First-principles data

PET-OMat-S+D3(BJ) (machine-learned potential) gives HfSSe [P2/m] (+2.25% biaxial strain in the (100) plane, other dimensions held) (remark: without LO-TO splitting) a highest zone-center phonon of 304 cm⁻¹.